- m-phase ZrO2 (space group P21/c) with 12.5% Ge on the cation sublattice in a clustered, adjacent-site configuration, Zr28Ge4O64 periodic cell, no epitaxial constraint, relaxed lattice: r2SCAN+rVV10 (remark: the monoclinic phase is strongly distorted) density 5.830 g/cm^3, effective infrared-active mode frequency 338 1/cm
- wurtzite Al0.67Sc0.33N with Mg on 2.08% of the cation sites and Hf on 2.08% of the cation sites, stress-free, one quasi-random Al30Sc16HfMgN48 cell: r2SCAN+rVV10 density 3.576 g/cm^3, effective IR-active phonon frequency for E ⊥ c 609 1/cm, effective polar phonon frequency (∥ c) 481 1/cm
- polar o-Hf0.5Zr0.5O2 with 6.25% of the cations replaced by La and 1.56% of the O sites left vacant as compensation, (111) growth plane, -3% biaxial strain, disorder represented by a single quasi-random Hf15Zr15La2O63 supercell: r2SCAN+rVV10 density 8.326 g/cm^3, effective infrared-active mode frequency 297 1/cm
- Ru50Zr50 in the amorphous state, non-spin-polarized: PBEsol on rescaled r2SCAN cells (remark: not checked against measurements; a learned potential made the glass) density 9.03 g/cm^3